SnCaTe₂ in P4/mmm, -3% biaxial strain in the (001) plane by PET-OMat-S (machine-learned potential) → volume 31.2 Å³ per atom
KH₄WNS₄ in I-4 by PET-MAD-S 1.6+D3(BJ) (machine-learned potential) → elastic constant C44 4.24 GPa, Poisson's ratio (Hill average) 0.346